DFT results

HSE run on SrCa7Mn8O23 (space group Pm) finished: sizes of the largest moments within atomic spheres (Mn) = 2.94 μB
r²SCAN run on Ca2LaNbO6 (space group R3) finished: bulk over shear modulus = 2.46, longitudinal sound speed = 6.33 km/s, transverse sound speed = 3.25 km/s, mean sound speed = 3.64 km/s, Debye temperature = 446 K, minimum lattice thermal conductivity = 1.2 W/(m K)
r2SCAN with spin–orbit coupling run on AgSiBO4 (space group I-4) finished: valence spin splitting = 66 meV, conduction spin splitting = 0.00 meV
r²SCAN run on PdCrIrO6 (space group P-31c, #163) finished: formation energy = -1.1 eV per atom
r²SCAN run on Rb2Cd(SeO3)2 (space group R-3m, #166) finished: nearest neighbours (Se–O) = 1.70 Å, nearest neighbours (Cd–O) = 2.33 Å, nearest neighbours (Rb–O) = 2.97 Å
r²SCAN run on Hf3Au5 (space group P4/mmm) finished: magnetic moment = 0.0 μB per atom
r2SCAN+rVV10 run on C19H18O2 (space group Cc, #9) finished: electron mass (along c) = 4.5 m_e, electron mass (normal to the bc plane) = 22 m_e, electron mass (along b) = 28 m_e
r²SCAN run on LiCdScCl6 (space group P-31c, #163) finished: energy above hull = 23 meV/atom, cohesive energy = 3.59 eV/atom, density = 2.97 g/cm³